Calculated properties

The reaction O-H* + O-Si(SiCl3)Cl2* → (O)2Si(SiCl3)Cl* + HCl (later ligand exchange; following O-H* + Si2Cl6 → O-Si(SiCl3)Cl2* + HCl; the grafted Si is bonded to one O of the surface; SiCl3 = trichlorosilyl) on mixed OH- and H-terminated Si(100)-(2×1), one of each on every dimer, OH all on one side of the dimer row (1.18 nm² slab cell) was studied in r2SCAN+rVV10 (remark: not checked against measurements; may be largely strain), where its reaction energy (to the separated products) equals 0.57 eV and its reaction energy (to the adsorbed products, before desorption) equals 0.76 eV. an isolated neutral Kr–Sr atom pair (lowest electronic state found, classical scattering, repulsive part of the potential, vs. center-of-mass energy) was studied in scalar-relativistic ωB97M-V (remark: not checked against measurements), where its momentum-transfer cross section (at 100 eV) equals 5.32 Å², its momentum-transfer cross section (at 300 eV) equals 3.07 Å², its momentum-transfer cross section (at 1000 eV) equals 1.55 Å² and its momentum-transfer cross section (at 3000 eV) equals 0.812 Å². Within r2SCAN+rVV10, initially bare amorphous HfO2, after adsorbing 2.5 HBr per nm² (1.20 nm² cell) (remark: a rebuilt layer, which a real surface needn't reach; one patch of a glass that a learned potential made) is found to have a mean Bader charge (added Br bonded to 2 Hf) of -0.66 e and a mean Br-Hf bond length (added Br bonded to 2 Hf) of 2.832 Å. Within RPBE, substitutional Sb on Si sites at the (131) twin boundary of C54-TiSi₂ (area per solute 0.73 nm², axis convention a < b < c) (remark: not checked against measurements) is found to have a Rice-Wang change in the work of separation per solute atom (negative if embrittling) (solute at its most stable site on either fracture surface) of -1.63 eV.